| formula | space group | system | method | remark | result |
|---|---|---|---|---|---|
| otherwise H-covered Si(110) | - | reaction SiH4(g) → SiH3* + H* (dissociative adsorption) at two bonded surface atoms (bare Ge and bare Ge), 1.25 nm² cell | rev-vdW-DF2//r2SCAN+rVV10 | not checked against measurements | adsorption energy before reaction (negative if bound) -0.29 eV; reaction energy relative to the separated reactants -1.40 eV |
| AuAl2 | Fm-3m | Au vacancy | r2SCAN + dilute-defect thermodynamics with r2SCAN vibrations | this method missed its lab check on diffusion in compounds | base-10 logarithm of the equilibrium number of defects per lattice site at 400 °C in the stoichiometric compound -14.3; log10 of the equilibrium defect concentration per lattice site at 400 °C with 0.2 at.% excess Al -9.4; log10 of the equilibrium defect concentration per lattice site at 400 °C with 0.2 at.% excess Au -19.3 |
| gas-phase dissociation IrCp(CO)(PF3) → Ir(CO)(PF3) + Cp | - | - | PBE0-D3(BJ)//ωB97X-D3(BJ) | not checked against measurements | bond dissociation energy (BDE) at 0 K 4.33 eV |
| N_i in the W(110)/a-Al$_2$O$_3$/W(110) stack with 6.2 excess O per nm² | - | at interface 1, 1.3 Å away from the last atomic plane of the electrode, 8.8×10¹³ cm⁻² | hybrid DFT (HSE06) | one site in one model; the defect moves or rebonds away from this site | number of electrons donated to the metal gate by the defect, Bader partitioning -1.32; atoms-in-molecules (AIM) net charge on the nitrogen atom -1.73 e |
| La$_4$RuCd | F$\bar{4}$3m | r2SCAN-optimized geometry | DFT (r2SCAN) | - | ρλ at constant λ 37.9 ×10⁻¹⁶ Ω m² |
| gas-phase ligand exchange between SiH(CH$_3$)$_3$ and Zn(C$_2$H$_5$)$_2$ to form Si(CH$_2$CH$_3$)(CH$_3$)$_3$ and ZnH(C$_2$H$_5$) | - | - | ωB97X-D3(BJ) | - | ΔS‡ (298 K, 1 bar, singlet path, vs. separated reactants) -186.7 J/(mol K); ZPE contribution to ΔH‡ relative to the separated reactants on the singlet surface 2.5 kJ/mol |
| gas-phase reaction Ga(allyl) → Ga + allyl | - | - | CCSD(T)//PBE0-D3(BJ) | not checked against measurements; the program warned about an electronic state | ΔH$_{diss}$(298 K) of the bond 223.2 kJ/mol |
| the reaction cyclo[CCH2CHCHCHCHCHCH]* → cyclo[CCHCHCHCHCHCHCH]* + H* on Al-terminated θ-CuAl2(001) | - | - | harmonic transition-state theory on r2SCAN+rVV10//rev-vdW-DF2 | the same calculation in rev-vdW-DF2 missed its lab check on barriers | log10(k$_1$/s⁻¹), forward step, T = 200 °C 2.8; log10(k$_1$/s⁻¹), forward step, T = 300 °C 4.7; log10(k$_1$/s⁻¹), forward step, T = 400 °C 6.1; log10 of the reverse rate constant in s⁻¹ at 300 °C, per site at unit coverages 6.2 |
| Cl* + Si$_2$H$_6$* → HCl* + SiH$_3$SiH$_2$* on Ru/Si-terminated CsCl-type RuSi(110) | - | - | RPBE//rev-vdW-DF2 | an adsorbate has partly split | ΔE‡ from the separately adsorbed reactants 0.73 eV |
| corundum (aluminum(III) oxide) | - | C$_{Al}$–O$_{i}$ pair, charge +1, C1 symmetry, local vibrational mode: the 3rd highest of 4 | DFT (r2SCAN) | its lab check passed, but had no case like this | harmonic isotopic shift Δν relative to ¹²C on ¹³C labeling of the defect's C atom -28.7 1/cm; ν$_{harm}$(¹⁸O) − ν$_{harm}$(¹⁶O) for isotopic substitution of the defect O -2.2 1/cm; ¹⁶O → ¹⁸O isotope shift of the harmonic frequency for an O atom 1.38 Å from the defect C atom -6.0 1/cm |
| bare tungsten(110) | - | reaction Ru(tmm)(CO)3 → Ru(tmm)(CO)2* + CO* (Ru(tmm)(CO)3 = tricarbonyl(trimethylenemethane)ruthenium), cell footprint 1.13 nm², gas pressure set to 10 Pa | transition-state theory on rev-vdW-DF2//r2SCAN+rVV10 | this method missed its lab check on sticking probabilities; the adsorbed molecule has a nearly broken bond; with estimated vibrations | log10(k/s⁻¹) from the adsorbed state at 250 °C 9.6 |
| gas-phase reaction MoOF4 + Si(OH)(NH2)3 → MoO(OSi(NH2)3)F3 + HF | - | second reactant: a molecular model of a silanol on nitride; surface modeled: silicon nitride | CCSD(T)//ωB97X-D3(BJ) (ωB97X-V for some structures) | not checked against measurements; the new group bends back onto the metal, which a surface may not allow | reaction enthalpy ΔH$_r$ (298 K) -55.4 kJ/mol |
| product adduct in the gas-phase ligand-exchange reaction of Al(CH$_3$)$_2$Cl with AlH$_3$ to give AlH(CH$_3$)Cl and AlH$_2$(CH$_3$) | - | in the singlet electronic state | ωB97X-D3(BJ) | - | d(Al–C) for the bond formed by the reaction 1.94 Å; Al–C Mayer BO (bond made in the reaction) 1.12 |
| 4H-carborundum | - | Mg$_{C}$ center, 4H phase, Mg displaced from the quasi-cubic C site into an interstitial-vacancy-like geometry, +4 charge state, 1×10²⁰ defects per cm³, without phonon-electron scattering, isotropic average | HSE06 (partly with r2SCAN force constants) + T-matrix and Boltzmann transport | the same calculation in r2SCAN missed its lab check on dopants that give free carriers; from a small supercell, whose images affect the defect strongly; rough, as an atom is too loosely held to be harmonic | κ$_L$ (300 K, defect mass perturbation only) 426 W m⁻¹ K⁻¹ |
| non-crystalline MoO$_3$ bearing 4.1 surface OH per nm² as a stand-in for the native oxide of Mo metal in comparison with non-crystalline SiO$_2$ bearing 4.1 surface OH per nm² | - | initial uptake of HfCl4 after the inhibitor trimethoxy(propyl)silane (100 Pa; a layer with a one-molecule gap in each cell wherever it stays), P$_{prec}$ = 10 Pa | transition-state theory on ωB97M-V//r2SCAN+rVV10 (no better than guessing on published processes) | r2SCAN+rVV10 missed its lab check on sticking probabilities; first steps on ideal surfaces, not a film's selectivity; one patch of a glass that a learned potential made; the slab has a lower form; this approach missed its lab check on selectivity; uptake on oxidised Mo is rough | log₁₀ of the uptake selectivity ratio, oxidized Mo over SiO$_2$, at 150 °C -0.2 |
| an N dangling bond (backed by three Ga) near the interface of Al2O3 on GaN(0001) | - | 1.1 Å into the GaN from interface 2, the N face, (000-1), of GaN against Al2O3, total charge 0, reaction: N• + H2 → N-H + H | r2SCAN+rVV10 | one path at one site in one model; the released atom ends up bonded, not free; a doubtful saddle; no saddle lies above both ends; not checked against measurements | energy of the transition state with respect to the neutral dangling bond plus free H$_2$ 0.48 eV |
| Al(N(CH3)3) adsorbed on Al/Ir-terminated IrAl(110) | - | - | rev-vdW-DF2 | - | sum of net atomic Bader charges over the adsorbate 1.70 e; work-function difference between the surface with and without the adsorbate, one adsorbate per 1.02 nm² -2.37 eV; harmonic ν$_{max}$ of the adsorbate 3039 1/cm |
| ordered Hf$_{0.5}$Zr$_{0.5}$O$_2$ | Pc | Al$_{Zr}$–Al$_{Zr}$ pair, polar orthorhombic phase, Hf and Zr in alternate (001) planes, charge -2, atom: Al with 6 O at 1.90 to 2.15 Å, part of the defect | r2SCAN ΔSCF | such values missed their lab check, which had only other elements | Al 2p core-level shift with respect to Al_Hf in the -1 charge state -0.22 eV; Al 2p initial-state CLS vs. Al_Hf (q = -1) -0.25 eV; final-state screening term in ΔE$_B$(Al 2p) relative to Al_Hf(q = -1) 0.03 eV |
| a-InZnO (In:Zn = 1:1) | - | O atom (bonded to 2 In and 1 Zn; 3.21 Å from the defect) at an O vacancy (charge 0; the missing O was bonded to 3 In; nearest metals In at 1.8 Å, In at 1.9 Å, In at 2.7 Å, Zn at 3.0 Å and Zn at 3.3 Å) | DFT (r2SCAN) | such values missed their lab check; a learned potential made the glass | ¹⁷O quadrupolar coupling constant C_Q 3.79 MHz; asymmetry parameter η of the electric field gradient tensor 0.81 |
| amorphous InGaZnO4 | - | Ga atom (bonded to 4 O; 2.87 Å from the defect) at interstitial H (charge -1; as H on metal; nearest metals Ga at 1.8 Å, In at 2.0 Å, Zn at 2.3 Å, Ga at 2.9 Å and In at 3.2 Å) | DFT (r2SCAN) | not checked against measurements; a learned potential made the glass; usually not the lowest form at this charge; includes a lasting rearrangement of the glass; without the cell's charged background, about 0.2 eV higher per unit of positive charge; with the core hole its sign may differ | Ga 1s BE shift (initial state only) vs. mean Ga BE of the defect-free film 0.00 eV; change in the atom's initial-state Ga 1s binding energy on introducing the defect -0.08 eV |
| the reaction HI* → H* + I* on Mo(110) precovered with 6.2 I per nm² | - | 1.12 nm² cell | optB88-vdW//rev-vdW-DF2 | the same calculation in rev-vdW-DF2 missed its lab check on clean surfaces' barriers; any barrier to entering the layer is left out | E$_{TS}$ − E(gas-phase reactant) -0.17 eV |
| loss of F⁻ from CF$_2$ClCF$_2$Cl on gas-phase electron attachment to leave neutral CF$_2$ClCFCl | - | parent molecule: 1,2-dichlorotetrafluoroethane | ωB97M-V//ωB97X-D3(BJ) | not checked against measurements | thermochemical threshold at 0 K 1.62 eV |
| the aqueous cleavage of the Si-O bond of Si(OH)2F-OSi(OH)3 (a cluster model of SiO2) by HF2⁻ | - | 3 further explicit waters, etchant at 1 mol/L, associative path | ωB97M-V/SMD//B3LYP-D4 | this method missed its lab check | ΔG‡ at 25 °C (maximum rise in G from the reactants or any prior minimum) 35.8 kJ/mol; log10(k$_{Eyring}$/s⁻¹) per bond at 25 °C with 1 mol/L etchant 6.5; decimal logarithm of the second-order Eyring rate coefficient per bond in dm³ mol⁻¹ s⁻¹ at 25 °C and infinite dilution 7.2 |
| iridium | Fm$\bar{3}$m | - | RPBE on rescaled r2SCAN geometries | not checked against measurements | bulk Sharvin conductance per unit area in the [10$\bar{1}$] direction at room temperature 1.99 ×10¹⁵ S/m² |